Simulation summary

* Ti-site Sb in amorphous TiSi, site-averaged: r2SCAN (remark: a learned potential made the glass) QTAIM charge of Sb -0.44 e, Bader atomic volume of Sb 22.6 Å^3, magnetic moment on Sb 0 Bohr magnetons, NN distance around Sb 2.66 Å
* divanadium nitride in P-31m, no. 162, Sb incorporated on the vanadium sublattice: r2SCAN q_Bader(Sb) -0.01 e, magnetic moment on the Sb atom 0 Bohr magnetons, V_rel 8.8 Å^3, minimum Sb-N distance 2.19 Å, minimum Sb-V distance 2.66 Å